Relaxed structures from a DFT study of an O vacancy near the interface of amorphous Al2O3 on monolayer WSe2

They can include metastable forms and reference structures, such as a clean host or a free molecule. Learned potentials proposed many of the starting structures, and made any amorphous part.

A periodic cell (Al64H8O99Se32W16), relaxed in r2SCAN+rVV10:
219
Lattice="13.1978 0 0 0 11.4296 0 0 0 19.3007" pbc="T T T"
Se 3.899 6.557 1.541
Se 5.551 9.441 1.535
Se 0.616 0.853 1.603
Se 3.899 0.868 1.562
Se 7.212 0.877 1.567
Se 10.511 0.879 1.6
Se 2.243 3.715 1.574
Se 5.553 3.713 1.57
Se 8.849 3.734 1.604
Se 12.134 3.757 1.644
Se 0.587 6.576 1.579
Se 7.211 6.568 1.556
Se 10.5 6.602 1.611
Se 2.244 9.434 1.554
Se 8.861 9.447 1.56
Se 12.148 9.449 1.577
W 3.899 2.769 3.24
W 2.254 5.623 3.231
W 5.551 5.626 3.225
W 0.6 8.482 3.233
W 3.906 8.466 3.196
W 7.195 8.483 3.206
W 2.268 11.335 3.238
W 5.553 11.343 3.22
W 8.848 11.344 3.242
W 0.612 2.771 3.265
W 7.2 2.772 3.251
W 10.491 2.78 3.277
W 8.846 5.638 3.26
W 12.147 5.65 3.279
W 10.5 8.503 3.252
W 12.163 11.343 3.26
Se 0.628 0.86 4.911
Se 3.915 0.862 4.905
Se 7.192 0.86 4.907
Se 10.498 0.859 4.923
Se 2.262 3.73 4.921
Se 5.545 3.729 4.909
Se 8.833 3.731 4.936
Se 12.155 3.731 4.942
Se 0.615 6.58 4.91
Se 3.904 6.575 4.884
Se 7.183 6.597 4.898
Se 10.491 6.607 4.931
Se 2.276 9.41 4.874
Se 5.536 9.427 4.865
Se 8.823 9.429 4.885
Se 12.16 9.44 4.918
H 1.881 11.003 7.201
H 1.426 8.311 7.257
H 9.594 6.204 7.432
O 12.42 0.556 7.697
H 7.494 8.492 7.692
O 7.026 9.343 7.757
O 9.777 10.262 7.752
O 1.446 2.202 7.912
O 9.501 5.393 7.938
O 1.357 7.619 7.932
O 1.585 10.421 7.912
Al 10.691 0.398 8.045
O 6.927 6.121 8.12
O 4.29 7.545 8.086
O 9.15 1.121 8.201
O 6.663 0.417 8.331
O 7.09 3.368 8.337
Al 8.09 10.863 8.347
O 4.336 1.951 8.414
O 11.678 3.184 8.366
O 12.088 5.954 8.373
O 12.202 8.964 8.355
Al 13.021 2.149 8.465
O 4.426 4.779 8.46
Al 5.396 8.952 8.508
Al 13.078 10.552 8.639
Al 12.905 7.368 8.705
O 4.285 10.287 8.738
Al 5.399 3.338 8.83
Al 7.973 4.939 8.81
Al 10.945 4.699 8.852
Al 5.419 6.324 8.862
Al 5.102 0.436 9.011
Al 2.774 7.297 8.953
Al 2.66 2.001 9.075
Al 8.293 2.307 9.097
Al 10.619 9.431 9.051
Al 2.525 10.222 9.545
O 9.335 3.68 9.558
O 2.263 5.813 9.747
O 11.401 11.012 9.658
O 6.031 8.008 9.815
O 9.818 8.171 9.867
O 2.747 0.487 10.04
Al 3.601 4.631 10.111
O 0.765 10.076 10.105
O 8.416 10.431 10.082
O 13.189 1.701 10.24
O 2.87 8.511 10.262
O 2.475 3.193 10.409
O 0.103 7.388 10.473
O 7.845 1.655 10.644
O 7.592 5.006 10.65
O 4.87 5.99 10.619
O 5.151 0.72 10.746
O 10.656 5.472 10.673
Al 0.982 5.913 11.014
Al 8.533 8.914 11.1
Al 11.985 0.695 11.153
O 0.076 4.415 11.273
Al 9.211 4.405 11.27
Al 10.713 7.231 11.278
Al 8.646 0.195 11.445
Al 13.182 9.188 11.422
Al 0.968 2.729 11.513
Al 5.972 4.697 11.509
Al 5.726 7.674 11.491
Al 6.335 1.674 11.594
Al 3.553 0.619 11.689
O 10.282 0.888 11.667
O 11.465 8.834 11.728
O 9.088 7.428 11.962
Al 2.786 8.026 12.02
O 6.902 8.919 12.021
O 10.444 3.452 12.175
Al 11.723 4.704 12.163
O 2.12 6.292 12.343
O 12.636 10.81 12.283
O 3.599 10.415 12.367
O 1.815 1.087 12.517
O 6.493 3.219 12.502
O 9.105 10.051 12.466
O 7.144 0.356 12.593
O 6.437 6.336 12.605
O 1.278 8.79 12.595
O 12.528 1.827 12.67
O 11.688 6.46 12.664
O 4.394 7.775 12.683
O 4.244 1.889 12.835
O 4.501 4.775 13.026
O 1.815 3.519 13.051
O 8.769 5.113 13.129
Al 8.083 6.735 13.132
Al 10.843 9.995 13.078
Al 10.615 1.903 13.217
Al 0.318 0.514 13.485
Al 7.331 9.661 13.601
Al 2.691 5.096 13.685
O 8.738 2.224 13.751
Al 5.227 3.175 13.85
O 12.235 4.282 13.819
Al 5.047 6.438 13.805
Al 2.749 1.954 13.908
O 10.788 0.07 14.077
Al 3.929 10.34 14.052
Al 7.569 1.002 14.182
Al 8.232 3.852 14.188
Al 11.804 7.078 14.29
O 7.874 8.018 14.341
Al 1.177 9.003 14.32
Al 0.517 3.588 14.353
O 10.973 8.695 14.396
O 5.568 9.944 14.609
O 0.496 10.58 14.73
O 6.608 4.286 14.812
O 3.568 6.226 14.8
O 7.943 10.839 14.804
O 3.313 0.429 14.862
O 6.152 1.784 14.91
O 0.97 1.906 14.859
O 3.682 3.221 14.941
O 2.871 9.096 14.865
O 10.986 2.328 14.989
O 1.418 4.974 14.999
O 0.201 7.665 14.97
Al 11.251 4.057 15.306
O 11.063 5.925 15.449
O 5.861 6.899 15.477
Al 10.647 0.667 15.751
O 9.313 4.137 15.772
Al 7.563 7.647 16.08
Al 10.571 8.987 16.135
O 12.817 3.651 16.234
Al 4.37 6.439 16.332
O 8.917 1.216 16.35
Al 5.756 10.156 16.383
Al 6.593 4.734 16.513
O 9.417 7.741 16.533
Al 3.222 0.513 16.626
O 12.261 0.568 16.554
Al 9.649 5.978 16.641
O 9.932 10.512 16.595
Al 0.208 10.615 16.562
Al 8.227 10.901 16.554
Al 6.072 1.767 16.68
Al 0.322 1.897 16.655
Al 3.625 3.481 16.694
Al 0.904 4.861 16.683
Al 3.03 8.978 16.671
O 7.799 5.971 16.848
Al 0.188 7.844 16.792
O 7.166 9.215 16.824
O 12.156 9.11 16.905
Al 8.92 2.818 16.994
O 4.834 4.805 16.973
O 1.347 9.202 17.029
O 4.076 10.39 16.987
O 6.592 0.156 17.08
O 1.522 0.527 17.085
O 4.329 1.875 17.148
O 7.129 3.129 17.233
O 2.021 3.644 17.309
O 3.718 7.599 17.361
O 0.358 6.289 17.465
O 10.226 2.87 18.137
O 10.486 5.435 18.082
H 11.399 5.745 18.152
H 11.841 2.385 18.341
H 10.409 3.826 18.339
O 12.834 2.217 18.393
H 0.017 2.932 18.922

A periodic cell (Al64H8O99Se32W16, charge +1, net moment 1 μB), relaxed in r2SCAN+rVV10:
219
Lattice="13.1978 0 0 0 11.4296 0 0 0 19.3007" pbc="T T T"
Se 0.536 0.667 1.624
Se 3.817 0.697 1.611
Se 7.124 0.699 1.618
Se 2.172 3.531 1.614
Se 5.488 3.511 1.578
Se 0.509 6.386 1.615
Se 3.835 6.371 1.591
Se 7.1 6.378 1.624
Se 2.168 9.237 1.576
Se 5.471 9.262 1.577
Se 8.778 9.263 1.588
Se 12.066 9.255 1.604
Se 10.422 0.699 1.657
Se 8.753 3.553 1.659
Se 12.049 3.591 1.689
Se 10.408 6.416 1.668
W 3.826 8.295 3.239
W 0.524 2.582 3.294
W 3.859 2.615 3.287
W 7.098 2.591 3.315
W 10.414 2.623 3.32
W 2.177 5.445 3.269
W 5.446 5.374 3.284
W 8.756 5.454 3.313
W 12.072 5.476 3.328
W 0.527 8.293 3.265
W 7.121 8.325 3.252
W 10.413 8.324 3.29
W 2.171 11.126 3.265
W 8.746 11.136 3.288
W 12.106 11.142 3.283
W 5.47 11.155 3.266
Se 0.556 0.676 4.931
Se 3.818 0.675 4.936
Se 10.433 0.673 4.909
Se 3.815 6.402 4.93
Se 7.083 6.416 4.937
Se 2.192 9.223 4.921
Se 5.453 9.243 4.916
Se 8.744 9.231 4.943
Se 12.085 9.246 4.948
Se 7.098 0.663 4.961
Se 2.173 3.55 4.952
Se 5.465 3.495 5.022
Se 8.757 3.559 4.992
Se 12.089 3.558 4.982
Se 0.548 6.402 4.958
Se 10.408 6.431 4.971
H 1.525 8.267 7.073
H 1.715 11.425 7.205
Al 10.569 0.483 7.388
H 9.468 6.422 7.546
Al 5.268 3.392 7.618
O 12.28 0.715 7.749
H 7.48 8.614 7.739
O 9.791 10.302 7.692
O 4.398 4.812 7.866
O 1.4 7.831 7.934
O 6.995 9.442 7.908
O 1.516 10.745 7.864
O 9.111 1.16 7.976
O 1.417 2.345 8.007
O 9.46 5.555 7.963
O 4.273 7.553 8.078
O 6.896 6.19 8.235
O 12.08 6.242 8.214
O 4.331 2.051 8.323
O 6.912 3.422 8.26
O 12.234 9.161 8.29
Al 8.13 10.932 8.328
O 11.773 3.465 8.368
O 6.77 0.648 8.46
Al 12.966 2.284 8.503
Al 12.94 7.596 8.635
Al 5.346 8.937 8.572
Al 11.029 4.968 8.702
Al 5.256 6.095 8.677
O 4.361 10.419 8.669
Al 13.034 10.74 8.701
Al 7.933 4.923 8.759
Al 8.058 2.199 8.888
Al 5.12 0.584 8.998
Al 2.771 7.438 8.969
Al 2.702 2.241 9.103
Al 10.676 9.622 9.055
O 9.201 3.59 9.289
Al 2.527 10.439 9.357
O 2.289 5.964 9.762
O 11.542 10.978 9.841
O 5.823 7.976 9.928
O 9.944 8.302 9.875
O 2.817 0.646 10.007
O 0.846 10.189 10.093
O 8.547 10.529 10.054
O 2.961 8.787 10.152
O 13.176 1.782 10.262
O 4.942 5.344 10.41
O 0.117 7.498 10.428
O 7.943 1.712 10.604
O 2.549 3.284 10.577
O 10.674 5.479 10.551
O 5.166 0.895 10.745
O 7.729 4.965 10.698
Al 9.34 4.212 10.928
Al 3.28 4.922 10.9
Al 0.934 6.008 10.998
Al 8.685 9.024 11.089
Al 12.016 0.716 11.157
Al 10.742 7.274 11.244
O 0.042 4.479 11.262
Al 8.779 0.279 11.417
Al 0.03 9.266 11.385
Al 6.483 1.647 11.571
Al 0.884 2.789 11.562
Al 6.197 4.883 11.608
Al 5.87 7.957 11.594
Al 3.535 0.773 11.675
O 10.347 1.01 11.707
O 11.555 8.828 11.82
O 9.09 7.483 11.902
Al 3.069 8.873 11.917
O 7.016 9.168 11.982
O 10.395 3.531 12.159
Al 11.7 4.745 12.167
O 2.268 5.792 12.193
O 6.367 3.237 12.312
O 12.674 10.852 12.323
O 3.692 10.493 12.384
O 6.474 6.495 12.549
O 4.379 7.855 12.544
O 1.402 8.81 12.533
O 9.231 10.142 12.46
O 7.267 0.412 12.609
O 1.84 1.016 12.563
O 11.676 6.474 12.635
O 12.586 1.905 12.694
O 4.19 1.938 12.887
O 4.556 4.839 12.954
O 1.756 3.438 13.115
Al 10.956 10.032 13.114
Al 10.658 1.979 13.245
Al 8.16 6.874 13.186
Al 0.32 0.536 13.533
O 8.865 5.385 13.561
Al 7.481 9.846 13.577
Al 4.981 6.539 13.726
O 8.735 2.37 13.77
Al 5.243 3.2 13.806
O 12.194 4.312 13.832
Al 2.706 4.974 13.8
Al 2.696 1.98 13.941
O 10.873 0.127 14.1
Al 3.981 10.501 14.145
Al 7.622 1.117 14.217
Al 8.343 3.985 14.346
Al 11.803 7.101 14.277
O 7.891 8.205 14.307
Al 1.236 9.006 14.285
Al 0.452 3.57 14.395
O 10.988 8.721 14.418
O 5.62 10.098 14.61
O 3.539 6.273 14.746
O 0.534 10.574 14.732
O 6.613 4.273 14.772
O 2.941 9.181 14.825
O 8.028 10.967 14.826
O 3.317 0.528 14.922
O 6.139 1.819 14.886
O 0.954 1.897 14.91
O 3.651 3.373 14.89
O 0.235 7.68 14.913
O 10.993 2.383 15.004
O 1.381 4.966 15.018
O 5.849 6.993 15.335
Al 11.256 4.115 15.37
O 11.112 5.977 15.497
Al 10.683 0.711 15.78
O 9.367 4.165 15.918
Al 7.575 7.729 16.027
Al 10.594 9.018 16.153
O 12.812 3.661 16.264
Al 4.402 6.508 16.258
O 8.966 1.278 16.409
Al 5.791 10.229 16.397
Al 6.596 4.759 16.48
O 9.412 7.786 16.512
O 12.293 0.589 16.575
Al 9.64 6.025 16.637
Al 0.232 10.623 16.564
O 9.966 10.551 16.607
Al 8.268 10.965 16.587
Al 3.235 0.575 16.694
Al 6.087 1.824 16.67
Al 0.351 1.911 16.716
Al 3.632 3.553 16.678
Al 0.898 4.869 16.712
Al 3.073 9.035 16.653
O 7.763 6.037 16.757
Al 0.224 7.856 16.752
O 7.193 9.281 16.811
O 4.844 4.877 16.914
O 12.193 9.122 16.895
O 1.386 9.21 16.979
O 4.106 10.455 16.983
O 6.623 0.227 17.086
O 1.541 0.534 17.13
O 4.346 1.957 17.118
Al 8.95 2.851 17.124
O 7.141 3.178 17.231
O 2.025 3.635 17.297
O 3.808 7.671 17.309
O 0.429 6.329 17.462
O 10.415 5.476 18.106
O 10.272 2.891 18.244
H 11.253 5.894 18.331
O 12.89 2.232 18.44
H 11.899 2.415 18.429
H 10.441 3.85 18.433
H 0.112 2.885 19.018

A periodic cell (Al64H8O99Se32W16, charge +1, net moment 1 μB), relaxed in r2SCAN+rVV10:
219
Lattice="13.1978 0 0 0 11.4296 0 0 0 19.3007" pbc="T T T"
Se 0.571 0.685 1.623
Se 3.869 0.694 1.592
Se 7.178 0.704 1.612
Se 10.47 0.712 1.639
Se 2.208 3.543 1.605
Se 5.522 3.54 1.617
Se 8.81 3.561 1.649
Se 0.546 6.398 1.613
Se 3.867 6.385 1.578
Se 7.175 6.394 1.601
Se 2.209 9.256 1.584
Se 5.519 9.266 1.576
Se 8.823 9.274 1.603
Se 12.107 9.275 1.61
Se 12.089 3.588 1.689
Se 10.46 6.427 1.659
W 3.872 8.293 3.234
W 0.575 2.599 3.295
W 3.86 2.593 3.274
W 7.167 2.597 3.299
W 10.453 2.61 3.321
W 2.218 5.451 3.262
W 5.514 5.454 3.269
W 8.808 5.463 3.306
W 12.112 5.478 3.323
W 0.562 8.306 3.263
W 7.16 8.31 3.251
W 10.463 8.332 3.292
W 2.229 11.163 3.258
W 5.517 11.168 3.259
W 8.812 11.169 3.286
W 12.128 11.171 3.29
Se 0.597 0.688 4.933
Se 3.871 0.683 4.933
Se 7.155 0.681 4.948
Se 2.224 3.558 4.95
Se 5.502 3.55 4.949
Se 0.584 6.407 4.946
Se 3.862 6.404 4.922
Se 7.147 6.424 4.942
Se 2.236 9.242 4.901
Se 5.5 9.254 4.91
Se 8.788 9.254 4.931
Se 12.128 9.268 4.949
Se 10.468 0.688 4.958
Se 8.8 3.56 4.985
Se 12.125 3.557 4.981
Se 10.457 6.437 4.97
H 1.889 10.965 7.146
H 1.389 8.27 7.155
H 9.553 6.249 7.429
O 12.402 0.603 7.678
O 9.746 10.285 7.739
H 7.492 8.45 7.818
O 1.409 2.256 7.883
O 1.311 7.647 7.894
O 7.009 9.29 7.918
O 1.579 10.458 7.907
Al 10.667 0.427 7.978
O 9.457 5.461 7.969
O 4.247 7.461 8.093
O 9.135 1.154 8.186
O 6.857 6.138 8.172
O 6.643 0.423 8.321
O 4.27 1.838 8.267
O 7.106 3.395 8.275
O 4.365 4.664 8.335
O 12.19 9.016 8.338
Al 12.987 2.199 8.446
Al 5.371 3.224 8.423
O 11.646 3.237 8.385
O 12.05 6.007 8.359
Al 8.079 10.885 8.364
Al 5.352 8.857 8.549
Al 13.068 10.6 8.62
Al 12.873 7.416 8.686
Al 7.942 4.979 8.835
O 4.282 10.229 8.762
Al 10.919 4.758 8.851
Al 5.341 6.228 8.914
Al 2.707 7.313 8.918
Al 5.079 0.392 8.997
Al 2.618 1.938 9.017
Al 10.617 9.485 9.036
Al 8.304 2.352 9.082
Al 2.507 10.216 9.529
O 9.307 3.738 9.57
O 11.393 11.059 9.641
O 2.211 5.807 9.681
Al 3.47 4.556 9.922
O 5.819 7.879 9.926
O 9.84 8.229 9.883
O 2.755 0.472 10.022
O 0.752 10.114 10.091
O 8.469 10.501 10.097
O 0 1.729 10.213
O 2.823 8.503 10.244
O 2.491 3.139 10.367
O 0.099 7.423 10.455
O 7.852 1.695 10.623
O 4.809 5.581 10.569
O 5.14 0.76 10.717
O 7.579 5.046 10.683
O 10.651 5.527 10.682
Al 0.972 5.944 11
Al 11.99 0.737 11.121
Al 8.641 9.018 11.134
O 0.082 4.443 11.259
Al 9.216 4.459 11.281
Al 10.741 7.282 11.284
Al 8.687 0.278 11.446
Al 13.19 9.237 11.418
Al 0.946 2.739 11.52
Al 6.343 1.686 11.558
Al 5.775 7.954 11.622
Al 3.547 0.661 11.676
O 10.309 0.982 11.662
Al 6.044 4.883 11.67
O 11.482 8.887 11.737
O 9.118 7.513 11.987
Al 2.762 8.041 12.001
O 6.972 9.121 12.004
O 10.451 3.527 12.196
Al 11.742 4.76 12.166
O 2.134 6.321 12.314
O 12.638 10.869 12.279
O 6.403 3.265 12.387
O 3.644 10.464 12.361
O 1.823 1.126 12.502
O 9.171 10.152 12.492
O 7.175 0.426 12.599
O 12.571 1.903 12.642
O 6.449 6.509 12.591
O 1.288 8.842 12.593
O 11.721 6.516 12.662
O 4.377 7.835 12.675
O 4.241 1.94 12.816
O 1.844 3.572 13.027
O 4.583 4.876 13.087
O 8.76 5.193 13.139
Al 10.909 10.075 13.094
Al 10.654 1.976 13.217
Al 8.122 6.828 13.163
Al 0.324 0.574 13.487
Al 7.394 9.799 13.619
O 8.748 2.322 13.745
Al 2.721 5.149 13.69
Al 5.243 3.217 13.837
O 12.268 4.347 13.818
Al 5.047 6.535 13.836
Al 2.76 2.008 13.896
O 10.854 0.162 14.08
Al 3.962 10.416 14.052
Al 7.586 1.105 14.18
Al 0.549 3.647 14.339
Al 8.34 3.945 14.264
Al 11.847 7.151 14.287
O 7.886 8.129 14.336
Al 1.216 9.071 14.324
O 11.018 8.77 14.399
O 5.616 10.033 14.595
O 0.522 10.645 14.724
O 0.996 1.968 14.845
O 6.676 4.339 14.784
O 3.56 6.321 14.808
O 7.993 10.961 14.819
O 3.342 0.499 14.855
O 6.158 1.863 14.901
O 3.696 3.291 14.919
O 2.913 9.169 14.863
O 11.012 2.412 14.978
O 1.446 5.028 14.99
O 0.242 7.731 14.97
Al 11.302 4.132 15.322
O 11.095 6.001 15.439
O 5.881 6.965 15.466
Al 10.693 0.756 15.761
O 9.373 4.213 15.809
Al 7.604 7.739 16.083
Al 10.617 9.069 16.139
O 12.85 3.715 16.24
Al 4.386 6.51 16.339
O 8.973 1.309 16.383
Al 5.8 10.247 16.377
Al 6.624 4.814 16.484
O 9.452 7.826 16.523
Al 3.263 0.583 16.621
O 12.307 0.654 16.555
Al 9.695 6.066 16.645
O 9.976 10.595 16.586
Al 0.247 10.691 16.564
Al 8.276 11.003 16.571
Al 6.104 1.854 16.681
Al 0.381 1.974 16.663
Al 3.652 3.547 16.676
Al 0.935 4.926 16.679
Al 3.073 9.053 16.674
O 7.835 6.052 16.814
Al 0.231 7.918 16.794
O 7.207 9.305 16.82
O 4.863 4.87 16.942
O 12.199 9.185 16.908
Al 8.963 2.901 17.05
O 1.388 9.277 17.02
O 4.121 10.466 16.977
O 6.632 0.247 17.076
O 1.566 0.594 17.076
O 4.362 1.951 17.136
O 7.164 3.217 17.226
O 2.046 3.693 17.29
O 3.764 7.679 17.37
O 0.406 6.36 17.459
O 10.537 5.525 18.076
O 10.28 2.955 18.174
H 11.444 5.847 18.167
O 12.934 2.277 18.411
H 11.948 2.459 18.395
H 10.47 3.907 18.372
H 0.157 2.952 18.962

A periodic cell (Al64H8O99Se32W16, charge +2), relaxed in r2SCAN+rVV10:
219
Lattice="13.1978 0 0 0 11.4296 0 0 0 19.3007" pbc="T T T"
Se 0.626 0.579 1.643
Se 3.929 0.583 1.626
Se 2.272 3.432 1.636
Se 0.608 6.281 1.642
Se 3.933 6.267 1.615
Se 7.226 6.274 1.649
Se 2.266 9.143 1.606
Se 5.58 9.151 1.612
Se 8.877 9.157 1.638
Se 12.162 9.158 1.632
Se 7.237 0.591 1.658
Se 10.519 0.601 1.672
Se 5.582 3.425 1.695
Se 8.857 3.444 1.699
Se 12.141 3.482 1.724
Se 10.515 6.306 1.697
W 0.632 2.493 3.319
W 3.897 2.468 3.32
W 2.28 5.339 3.298
W 5.565 5.356 3.331
W 0.62 8.193 3.286
W 3.923 8.18 3.263
W 7.219 8.192 3.291
W 10.522 8.216 3.32
W 2.284 11.049 3.282
W 8.87 11.048 3.326
W 5.573 11.052 3.298
W 12.185 11.055 3.311
W 7.239 2.468 3.362
W 10.51 2.5 3.358
W 8.864 5.348 3.351
W 12.174 5.368 3.358
Se 0.651 0.58 4.946
Se 2.287 9.133 4.926
Se 5.55 9.133 4.941
Se 7.216 0.542 4.996
Se 3.917 0.556 4.97
Se 10.533 0.573 4.982
Se 5.55 3.418 4.991
Se 8.873 3.449 5.036
Se 12.187 3.446 5.01
Se 2.266 3.45 4.988
Se 0.645 6.301 4.982
Se 3.906 6.31 4.966
Se 7.21 6.315 4.993
Se 10.522 6.325 5.003
Se 8.853 9.131 4.968
Se 12.188 9.153 4.972
H 1.527 8.209 7.066
H 1.799 11.266 7.096
H 9.491 6.453 7.547
Al 5.285 3.442 7.62
O 12.43 0.746 7.685
O 9.778 10.317 7.711
O 4.426 4.87 7.799
H 7.469 8.632 7.771
O 1.57 10.666 7.819
Al 10.69 0.485 7.907
O 9.455 5.571 7.928
O 1.387 7.775 7.923
O 6.981 9.466 7.903
O 1.474 2.485 8.004
O 9.143 1.181 8.068
O 4.25 7.591 8.068
O 6.933 3.467 8.226
O 6.895 6.242 8.224
O 12.065 6.191 8.243
O 4.35 2.101 8.308
O 12.235 9.134 8.321
Al 8.121 10.959 8.315
O 6.771 0.7 8.421
O 11.731 3.402 8.355
Al 13.033 2.329 8.474
Al 12.938 7.546 8.633
Al 5.333 8.965 8.564
Al 13.083 10.725 8.603
Al 10.984 4.914 8.703
Al 7.933 4.974 8.743
Al 5.252 6.141 8.671
O 4.367 10.457 8.67
Al 8.054 2.241 8.895
Al 5.128 0.622 8.98
Al 2.763 7.449 8.984
Al 10.648 9.546 9.019
Al 2.732 2.313 9.117
O 9.213 3.637 9.282
Al 2.536 10.47 9.351
O 11.398 11.136 9.612
O 2.332 5.98 9.81
O 9.846 8.279 9.832
O 5.794 7.983 9.915
O 2.796 0.687 9.978
O 2.928 8.828 10.143
O 0.798 10.244 10.056
O 8.471 10.556 10.053
O 13.187 1.811 10.233
O 4.947 5.358 10.382
O 0.145 7.511 10.411
O 10.644 5.494 10.548
O 7.912 1.771 10.609
O 2.573 3.316 10.616
O 5.141 0.94 10.724
O 7.72 4.998 10.671
Al 9.316 4.237 10.939
Al 3.316 4.955 11.015
Al 0.938 6.013 10.994
Al 11.995 0.77 11.102
Al 8.622 9.05 11.072
O 0.027 4.494 11.24
Al 10.68 7.281 11.217
Al 0.018 9.262 11.338
Al 8.732 0.305 11.404
Al 6.449 1.687 11.567
Al 0.881 2.811 11.555
Al 6.2 4.911 11.573
Al 5.83 7.97 11.582
Al 3.508 0.81 11.654
O 10.322 1.021 11.652
O 11.503 8.875 11.684
O 9.049 7.518 11.899
Al 3.038 8.902 11.91
O 6.963 9.189 11.973
O 10.388 3.542 12.142
Al 11.687 4.771 12.146
O 2.21 5.84 12.237
O 12.625 10.873 12.241
O 6.33 3.28 12.303
O 9.19 10.168 12.433
O 3.661 10.525 12.364
O 1.804 1.051 12.534
O 6.433 6.505 12.539
O 4.339 7.871 12.528
O 1.366 8.846 12.51
O 7.222 0.439 12.592
O 11.652 6.514 12.601
O 12.55 1.92 12.654
O 4.16 1.958 12.879
O 4.461 4.859 12.886
Al 10.919 10.058 13.05
O 1.72 3.466 13.12
Al 10.635 1.991 13.209
Al 8.122 6.891 13.175
Al 0.275 0.55 13.488
O 8.822 5.383 13.497
Al 7.416 9.864 13.57
O 8.7 2.388 13.737
Al 4.939 6.558 13.713
Al 5.199 3.223 13.79
O 12.172 4.345 13.817
Al 2.651 5.002 13.817
Al 2.657 2.004 13.928
O 10.849 0.15 14.05
Al 3.947 10.529 14.126
Al 7.588 1.139 14.2
Al 8.299 4 14.314
Al 11.781 7.11 14.252
O 7.847 8.224 14.29
Al 1.201 9.021 14.265
Al 0.417 3.595 14.399
O 10.972 8.742 14.351
O 5.585 10.12 14.591
O 6.564 4.31 14.743
O 3.515 6.28 14.747
O 0.488 10.59 14.685
O 2.908 9.203 14.799
O 7.989 10.988 14.804
O 3.279 0.553 14.904
O 6.106 1.849 14.867
O 0.909 1.913 14.888
O 3.619 3.402 14.881
O 0.208 7.688 14.89
O 10.962 2.401 14.97
O 1.34 4.986 15.036
Al 11.218 4.132 15.344
O 5.813 7.02 15.323
O 11.073 5.996 15.47
Al 10.642 0.725 15.736
O 9.327 4.185 15.884
Al 7.537 7.753 16.01
Al 10.56 9.039 16.091
O 12.771 3.67 16.259
Al 4.375 6.53 16.258
O 8.932 1.298 16.378
Al 5.754 10.252 16.382
O 12.245 0.592 16.536
Al 6.564 4.782 16.458
O 9.379 7.81 16.465
Al 0.187 10.631 16.523
Al 6.048 1.847 16.649
Al 9.607 6.052 16.614
Al 3.036 9.055 16.628
O 9.931 10.568 16.556
Al 8.232 10.984 16.562
Al 3.193 0.597 16.675
Al 0.292 1.908 16.685
Al 3.598 3.582 16.673
Al 0.854 4.885 16.727
O 7.732 6.06 16.738
Al 0.181 7.868 16.728
O 12.152 9.138 16.847
O 7.158 9.306 16.795
O 4.818 4.9 16.911
O 1.345 9.225 16.944
O 4.066 10.477 16.962
O 6.588 0.251 17.067
O 1.496 0.545 17.1
O 4.307 1.979 17.105
Al 8.917 2.872 17.092
O 7.108 3.2 17.207
O 2.003 3.681 17.317
O 3.768 7.696 17.3
O 0.359 6.347 17.462
O 10.377 5.514 18.088
O 10.232 2.918 18.222
H 11.243 5.9 18.268
O 12.845 2.202 18.422
H 11.859 2.406 18.411
H 10.401 3.878 18.408
H 0.076 2.851 18.997
